DFT (r2SCAN) gives CsAlTe2 (I4/mcm) a magnetization M of 0.00 μB/atom.
DFT (PBE) predicts that FeSi-type PdGa has a magnetization M of 0.00 μB/atom.
hybrid DFT (HSE06) predicts that B1 Cl2 K1 O3 Zn2 (R32) has a magnetization M of 0.00 μB/atom.
DFT (r2SCAN) predicts that BeCN$_{2}$ (#119) has a magnetization M of 0.00 μB/atom.
DFT (r2SCAN) predicts that KNaTaNbO$_{6}$ (#148) has a magnetization M of 0.00 μB/atom.
DFT (r2SCAN) gives LiMnSe$_{2}$ (#164) (remark: the magnetic order is undecided) a magnetization M of 1.00 μB/atom.
DFT (r2SCAN) predicts that Ca2YRuO6 (Cmc21) (remark: the magnetic order is undecided) has a magnetization M of 0.00 μB/atom.
DFT (r2SCAN) gives 2H-YCuO2 (P63/mmc) a magnetization M of 0.00 μB/atom.
r²SCAN+U predicts that Na7Mn2Cl8F3 (Pmm2) has a magnetization M of 0.00 μB/atom.
DFT (PBE) predicts that KMnCr$_{2}$Te$_{3}$ (#6) has a magnetization M of 0.00 μB/atom.
DFT (r2SCAN) predicts that Ac$_{2}$Pt$_{3}$Si$_{5}$ (#72) has a magnetization M of 0.00 μB/atom.
DFT (r2SCAN) predicts that NpNiSi2 (Cmcm) has a magnetization M of 0.00 μB/atom. As measured, NpNiSi2 (phase not stated) has a saturation moment per atom of 0.268 μB (5 K, magnetization).
DFT (r2SCAN) gives KCdAs (#187) a magnetization M of 0.00 μB/atom.
DFT (r2SCAN) gives V2Mn4BeAl (P4/nmm) a magnetization M of 1.01 μB/atom.
DFT (r2SCAN) gives BaBiTaO$_{6}$ (#188) a magnetization M of 0.00 μB/atom.
DFT (r2SCAN) gives K$_{7}$Au$_{2}$O$_{3}$I$_{3}$ (#38) a magnetization M of 0.00 μB/atom.